{"formula": "H-terminated GaN(0001) apart from the reaction site", "case": "reaction NH2* + H* → NH3(g) (recombinative desorption) at two neighbouring top atoms (Sc-NH2 and Ga-H), H on 3 of every 4 surface atoms, 1.05 nm² slab cell", "xc": "r2SCAN+rVV10", "remark": "not checked against measurements; the surface rearranged as it relaxed", "overall reaction energy, products separated [eV]": 3.18, "ΔE_rxn (adsorbed products, before desorption) [eV]": 1.62, "energy required to desorb the gaseous product [eV]": 1.56}
{"formula": "gas-phase dissociation Ni(CO)(PMe3) → Ni(CO) + PMe3", "xc": "PBE0-D3(BJ)//ωB97X-D3(BJ)", "remark": "not checked against measurements", "ΔE_diss(0 K) [eV]": 1.97}
{"formula": "Al2O3/4H-SiC(0001) interface", "case": "Al atom (bonded to 4 O at 1.77 to 1.89 Å; 1.5 Å into the amorphous Al2O3 from the interface at the C face (000-1) of 4H-SiC) in a stack", "xc": "hybrid DFT (HSE06)", "remark": "one small model of the interface", "net charge on Al from ground-state IAO population analysis [e]": 1.36}
{"formula": "zb-AlN:Sc with Sc on 50% of cation sites", "case": "stress-free, Al24Sc24N48 SQS supercell, one configuration", "xc": "HSE06 on r2SCAN+rVV10 geometries", "remark": "not checked against measurements", "valence band top measured from that of the wurtzite phase, using anion alignment [eV]": -0.15, "ΔEc relative to wurtzite (anion-aligned) [eV]": -0.64}
{"formula": "reaction OH* → H* + O* on Si-terminated tetragonal MoSi2(112) precovered with 12.1 O per nm²", "case": "in-plane cell area 1.24 nm²", "xc": "optB88-vdW//rev-vdW-DF2", "remark": "not checked against measurements; the surface itself rearranges; the layer rearranges into a higher form than its reference, and a lower one may exist; the layer has a lower arrangement that the search missed; may include a further rebuilding of the surface", "reaction energy at infinite separation of the adsorbed species [eV]": 0.93}
{"formula": "Si(100)-(2×1), with one Cl on each dimer atom", "case": "etch step (*Si)2(*SiCl)SiCl → the surface without it + SiCl2(g) (SiCl2 leaving, with its neighbour's Cl), 1.18 nm² cell", "xc": "transition-state theory on HSE06-D3(BJ)//r2SCAN+rVV10", "remark": "r2SCAN+rVV10 missed its lab check on barriers; for the first to leave a perfect terrace; the products lie above the transition state", "decimal logarithm of the rate constant for surmounting the barrier (s⁻¹) at T = 25 °C": -70.5, "decimal logarithm of the rate constant for surmounting the barrier (s⁻¹) at T = 250 °C": -33.8, "decimal logarithm of the rate constant for surmounting the barrier (s⁻¹) at T = 600 °C": -14.3}
{"formula": "4H-carborundum", "case": "fluorine–vacancy defect pair (FC–VSi), 4H polytype, charge +2, spin 3/2, on the hexagonal site of Si and the quasi-cubic site of C, about Cs symmetry, nucleus: Si with 4 C at 1.84 to 1.89 Å, 1.84 Å from the atom with the most spin, mean of 4 alike", "xc": "r2SCAN on HSE06 geometries", "remark": "a state with opposed spins is lower; not HSE06's ground state", "atomic spin population (Voronoi partitioning) [electrons]": 0.008}
{"formula": "R-type MoS2 homobilayer with AbA BcB stacking", "case": "8 GPa pressure applied perpendicular to the layers, first letter is the lowest site, anion sites in capitals", "xc": "HSE06 on r2SCAN+rVV10 geometries", "remark": "not checked against measurements", "energy splitting of the two highest occupied bands at K [meV]": 156, "mean on-site electrostatic potential of the top layer with respect to that of the bottom layer [mV]": -132.3}
{"formula": "NH2 on NH-precovered Ir(111) (5.8 NH/nm²)", "case": "in-plane cell area 1.03 nm²", "xc": "RPBE//rev-vdW-DF2", "remark": "the same calculation in rev-vdW-DF2 missed its lab check on clean surfaces", "formation energy w.r.t. NH3(g) + H2(g) [eV]": 0.76, "change in E_ads with respect to the pristine surface (positive = less strongly bound) [eV]": 0.68}
{"formula": "H-terminated GaN(0001) apart from the reaction site", "case": "reaction H2(g) + CH3* → H* + CH4(g) (exchange with a surface group; the molecule's H atom bonds to the surface group's C atom, and the rest of the molecule stays on the surface) at a surface Ga atom, three out of four top-layer atoms carry H, as does an Ga next to the site, 1.05 nm² simulation cell", "xc": "RPBE//r2SCAN+rVV10", "remark": "not checked against measurements", "ΔE‡ (from the adsorbed state) [eV]": 0.99, "ΔETS with reactants at infinite separation as reference [eV]": 1.05, "activation energy of the reverse reaction starting from the adsorbed products [eV]": 1.25, "overall activation energy, largest rise from any state to a later one, with desorption included [eV]": 1.05}
{"formula": "electron-impact cracking of RuCl2Br2 gas to RuCl2Br⁺ + Br + 2e⁻", "xc": "B2GP-PLYP-D3(BJ)//ωB97X-D3(BJ)", "remark": "not checked against measurements; a ground state's spin is unsure", "thermochemical threshold at 0 K [eV]": 11.39}
{"formula": "reaction dmap* + N2H4* → Hdmap* + NH2NH* on Cu(111)", "case": "Hdmap: 1-dimethylamino-2-propanol, dmap: 1-dimethylamino-2-propoxide", "xc": "RPBE//rev-vdW-DF2", "barrier height from the separately adsorbed reactants [eV]": 0.65}
{"formula": "a-C:H (36 at.% H, C96H54)", "case": "one Kr atom, at the limiting aperture of a single model cell, centered 1.64 Å from the closest atom of the undeformed glass, with a nearest contact of 2.14 Å from diffusant Kr to network H", "xc": "r2SCAN+rVV10", "remark": "not checked against measurements; the glass is a bond-switching model", "ETS − E_gas for permeation (TS: highest point of the easiest path through the glass, gas: free-gas reference state) [eV]": 2.37, "Ea for diffusion (highest transition state on the easiest route through the glass vs. the most stable site) [eV]": 2.77, "zero-point contribution to the permeation barrier [eV]": 0.02}
{"formula": "tungstia", "sg": "P2_1/c", "case": "interstitial fluorine (F_i)", "xc": "hybrid DFT (HSE06)", "remark": "the guest may have taken a host atom's site", "dNN(F–W) at q = +3 [Å]": 2.07}
{"formula": "amorphous Ga2O3", "case": "O atom (bonded to 4 Ga; 3.04 Å from the defect) at interstitial H (charge -1; as H on metal; nearest metals Ga at 1.5 Å, Ga at 3.0 Å, Ga at 3.1 Å, Ga at 3.1 Å and Ga at 3.2 Å)", "xc": "DFT (r2SCAN)", "remark": "not checked against measurements; a learned potential made the glass; usually not the lowest form at this charge; without the cell's charged background, about 0.2 eV higher per unit of positive charge; with the core hole its sign may differ", "initial-state ΔBE(O 1s) vs. the O mean in the defect-free film [eV]": 0.06, "O 1s BE shift (initial state only, same atom, defective minus pristine) [eV]": -0.15}
{"formula": "β-trisilicon tetranitride", "case": "iridium-on-silicon substitution (IrSi), N↑ − N↓ equivalent to 2 μB at q = -1 and 1 μB at q = -2", "xc": "DD-r2SCAN", "remark": "the spin is unsure", "mass-weighted structural difference ΔQ = (Σ mi ΔR_i²)^½ between charge states -1 and -2 [amu^½ Å]": 4.34, "largest atomic displacement between the -1 and -2 charge states [Å]": 0.36}